Calculations on a 2D sheet of monoclinic MoO₂Cl₂ (molybdenum dichloride dioxide) (Cc) (1 layer) with HSE06 hybrid DFT yield an ionization potential of 9.03 eV. With HISS, we obtain for the orthorhombic Sc₆Zn₅Si (010) surface (Cmmm) (7.0 Å film) a theoretical band gap of 0.00 eV. With r²SCAN+rVV10, we obtain for Zr substituting for Ta (site 1 of 2) in TiTaC (R3m) (1 in 8) a density of states within about 0.4 eV of the Fermi level of 0.580 states/eV per atom. With r²SCAN+SOC, we obtain for monoclinic Au₂GaTe₃ (Cc) (remark: doubtful: it includes the strain energy of another functional's geometry) an energy of formation of -0.17 eV per atom. With TM, we obtain for monoclinic Hf₂TaSe₃Te₃ (Cm) (remark: doubtful: it includes the strain energy of another functional's geometry) an energy of formation of -0.91 eV per atom. Calculations on Nb2VS6 (P-31m) with DFT-LDA yield a density of states within about 0.4 eV of the Fermi level of 0.605 states/eV per atom, a spin polarisation near the Fermi level of 9.63 % and a largest spin moment on one atom of 0.818 μB. Calculations on the trigonal MgCdZnSe₃ (112̄0) surface (P3m1) (8.3 Å film) with DFT-LDA (remark: doubtful: it includes the strain energy of another functional's geometry) yield a surface energy of 0.46 J/m². With optB88-vdW, we obtain for Y4Ni4Ga (C2/m) a theoretical band gap of 0.00 eV. Calculations on the (100) surface of orthorhombic Ni₃B (trinickel boride) (Cmcm) (4.1 Å film) with GGA-PBEsol yield a work function of 4.86 eV. With r²SCAN+rVV10, we obtain for a cadmium atom occupying a molybdenum lattice site in cubic perovskite BaMoO₃ (1 in 8) a density of states within about 0.4 eV of the Fermi level of 0.356 states/eV per atom. Calculations on tetragonal LiBS₂ (lithium metathioborate) (I4̄2d) with GGA-PBEsol yield a mean electronic relative permittivity of 5.583, a long-wavelength refractive index (mean over directions) of 2.363 and a birefringence (extraordinary less ordinary index) of 0.007. With GGA-PBEsol, we obtain for monoclinic InGa₂Al₂P₅ (Cm) a lowest optical phonon at the zone centre (negative if imaginary) of 68.09 cm⁻¹. With PBEsol+DMFT, we obtain for a (010)-oriented slab of CrPt₅ (about 12 Å thick) a largest lasting moment of a d shell in the paramagnet of 3.120 μB and a largest instantaneous moment of a d shell of 3.449 μB. Calculations on a copper atom occupying a palladium lattice site (next to 3 Co and 9 Pd) in trigonal Co₂PdNi (P3m1) (25% Cu) with AM05+SOC (remark: doubtful: the average over energy may be far from the value at the Fermi level itself, and can even change the other way) yield a density of states within about 0.4 eV of the Fermi level of 1.096 states/eV per atom. Calculations on a boron atom occupying a nitrogen lattice site (next to 5 Sc and 1 Ti) in tetragonal Sc₂TiN₃ (I4/mmm) (1 in 15) with GGA-PBEsol yield a substitution energy of 4.68 eV. With r²SCAN+D3(BJ)+SOC, we obtain for the tetragonal LaAg₂Si₂ (100) surface (I4/mmm) (4.3 Å film) a density of states within about 0.2 eV of the Fermi level of 0.395 states/eV per atom. With r2SCAN meta-GGA, we obtain for a (010)-oriented slab of HfAuN (about 10 Å thick (on the ordered crystal's own axes), with Hg for the outermost Au) a density of states within about 0.2 eV of the Fermi level of 0.186 states/eV per atom. Calculations on the (110) surface of ZrSnTe4 (Imma) (8.4 Å film) with HSEsol (remark: doubtful: this k-mesh is coarse for a metal) yield an electron affinity of 5.51 eV. With GGA-PBEsol, we obtain for a (100) film of SrAu5Zn (about 11 Å thick, with Ag for the outermost Au) a density of states within about 0.2 eV of the Fermi level of 0.376 states/eV per atom. With HSE06+D3(BJ), we obtain for an antimony atom occupying a tellurium lattice site (site 1 of 3) in a sheet of Pt₄S₂Se₃Te₃ (1 in 6) a theoretical gap between filled and empty levels of 0.000 eV. With MS-PBEl, we obtain for TaNi6Zn (P4/mmm) a density of states within about 0.4 eV of the Fermi level of 0.721 states/eV per atom. Calculations on the (110) surface of L10 CoNi (P4/mmm) (6.9 Å film) with PBEsol+DMFT yield a largest lasting moment of a d shell in the paramagnet of 1.640 μB and a largest instantaneous moment of a d shell of 1.875 μB. With HSE06 hybrid DFT, we obtain for Mg4Pd2GaAl (P-6m2) a theoretical band gap of 0.00 eV. Calculations on the (100) surface of Cd2Zn3S4Se (Imm2) (3.9 Å film) with r2SCAN meta-GGA yield an electron affinity of 3.38 eV.